Simulation summary

At the GGA-PBEsol level, Cd3MgSe2Te2 (P3m1) shows an elastic modulus C13 of 31.47 GPa, an elastic modulus C33 of 71.69 GPa, an elastic modulus C44 of 10.80 GPa, a Poisson's ratio from the Hill-averaged bulk and shear moduli of 0.364, a vL (polycrystal) of 3.438 km s⁻¹ and a transverse sound velocity vt of the polycrystalline aggregate of 1.589 km s⁻¹.
At the HSE level, NbZn2Al (P4/mmm) shows an elastic modulus C13 of 75.69 GPa, an elastic modulus C33 of 234.2 GPa, an elastic modulus C44 of 102.0 GPa, a Poisson's ratio from the Hill-averaged bulk and shear moduli of 0.216, a vL (polycrystal) of 6.089 km s⁻¹ and a transverse sound velocity vt of the polycrystalline aggregate of 3.663 km s⁻¹.
At the GGA-PBEsol level, NbPd2Pt (P4/mmm) shows an elastic modulus C13 of 190.2 GPa, an elastic modulus C33 of 323.0 GPa, an elastic modulus C44 of 83.83 GPa, a Poisson's ratio from the Hill-averaged bulk and shear moduli of 0.354, a vL (polycrystal) of 5.013 km s⁻¹ and a transverse sound velocity vt of the polycrystalline aggregate of 2.385 km s⁻¹.
According to rVV10, F4In2Pb (I4/mmm) has an elastic modulus C13 of 18.50 GPa, an elastic modulus C33 of 32.17 GPa, an elastic modulus C44 of 17.21 GPa and a Poisson's ratio from the Hill-averaged bulk and shear moduli of 0.280.
At the DFT-LDA level, Al3AsSb2 (P3m1) shows an elastic modulus C13 of 33.57 GPa, an elastic modulus C33 of 120.1 GPa, an elastic modulus C44 of 28.98 GPa, a Poisson's ratio from the Hill-averaged bulk and shear moduli of 0.273, a Vickers hardness (empirical model) of 4.961 GPa and a vL (polycrystal) of 5.004 km s⁻¹.
According to GGA-PBEsol, BiSc2Se (R-3m) has an elastic modulus C13 of 59.10 GPa, an elastic modulus C33 of 119.5 GPa, an elastic modulus C44 of 60.89 GPa, a Poisson's ratio from the Hill-averaged bulk and shear moduli of 0.266, a vL (polycrystal) of 4.375 km s⁻¹ and a transverse sound velocity vt of the polycrystalline aggregate of 2.471 km s⁻¹.
At the GGA-PBEsol level, Ag2ZnSiS4 (I-4) shows an elastic modulus C13 of 63.62 GPa, an elastic modulus C33 of 86.28 GPa, an elastic modulus C44 of 24.80 GPa, a Poisson's ratio from the Hill-averaged bulk and shear moduli of 0.369, a vL (polycrystal) of 4.756 km s⁻¹ and a transverse sound velocity vt of the polycrystalline aggregate of 2.163 km s⁻¹.
At the r²SCAN level, BaHfLa2O6 (R3) shows an elastic modulus C13 of 67.37 GPa, an elastic modulus C33 of 109.9 GPa, an elastic modulus C44 of 35.39 GPa, a Poisson's ratio from the Hill-averaged bulk and shear moduli of 0.338, a vL (polycrystal) of 4.825 km s⁻¹ and a transverse sound velocity vt of the polycrystalline aggregate of 2.389 km s⁻¹.